Crystal & System & Theory & Remark & Result \\
\hline
low-density amorphous InGaZnO$_4$ (4.75 g/cm³) & In atom (neighbours O at 2.03, 2.08, 2.10 and 2.44 Å; H at 1.78 Å; nearest metal Zn at 2.90 Å; 1.78 Å from the defect) at an O vacancy holding one H (charge +1; as H on metal; the missing O was bonded to 1 In, 1 Ga and 1 Zn; nearest metals Zn at 1.8 Å, Ga at 2.2 Å, In at 2.2 Å, Ga at 3.2 Å and Zn at 3.7 Å) & LAK ΔSCF on r2SCAN geometries & not checked against measurements; a learned potential made the glass; without the cell's charged background, about 0.2 eV higher per unit of positive charge & core-level In 3d binding-energy shift (relative to its element's mean in the defect-free film) 0.25 eV \\
c-In$_2$O$_3$ & $\mathrm{Pd_{In}}$, charge +1, on the In site with 6 O at 2.18 Å, atom: In with 6 O at 2.11 to 2.22 Å, 3.8 Å from the defect & HSE06 ΔSCF on r2SCAN geometries & such values missed their lab check, which had only other elements & core-level In 3d binding-energy shift (relative to the same site in the perfect crystal) 0.34 eV; core-level In 3d binding-energy shift (relative to the mean over In's sites in the perfect crystal) 0.36 eV \\
amorphous 3:1:2 indium-gallium-zinc oxide & In atom (neighbours O at 2.07, 2.09, 2.11, 2.18 and 2.21 Å; nearest metal In at 3.17 Å; 2.94 Å from the defect) at interstitial H (charge +1; as a hydroxyl; nearest metals Zn at 2.2 Å, Ga at 2.5 Å, In at 2.6 Å, In at 2.9 Å and In at 2.9 Å) & r2SCAN ΔSCF & not checked against measurements; a learned potential made the glass; without the cell's charged background, about 0.2 eV higher per unit of positive charge & core-level In 3d binding-energy shift (relative to its element's mean in the defect-free film) 0.04 eV \\
amorphous In-Zn oxide (In:Zn = 1:1) & In atom (with a share of the trapped electrons; neighbours O at 2.10, 2.13, 2.19 and 2.21 Å; nearest metal Zn at 2.91 Å; 2.13 Å from the defect) at an O vacancy holding one H (charge -1; as H on metal; the missing O was bonded to 4 In; nearest metals In at 1.9 Å, In at 2.1 Å, In at 2.3 Å, In at 2.6 Å and Zn at 3.1 Å) & LAK ΔSCF on r2SCAN geometries & not checked against measurements; a learned potential made the glass; it may ionize in a larger cell; metals trap two of the electrons, and in HSE06 such forms are almost never as stable as charge +1; without the cell's charged background, about 0.2 eV higher per unit of positive charge & core-level In 3d binding-energy shift (relative to its element's mean in the defect-free film) -0.14 eV \\